First-principles data

Calculations on interstitial-type O defect near the interface of a monoclinic ZrO2(001) layer on non-crystalline SiO2 (host a-SiO2, depth from interface 1: 4.1 Å, bonded neighbors: 2 Si at q = 0, 2 Si at q = -2) with DFT-r2SCAN (remark: one site in one model; shallow levels aren't counted; includes a wider rearrangement of the stack; the defect moves or rebonds away from this site; its depth differs with its charge) yield a stable charge with the Fermi level at the VBM of monoclinic ZrO2 of 0.00 e and a stable charge with the Fermi level at the CBM of monoclinic ZrO2 of -2 e.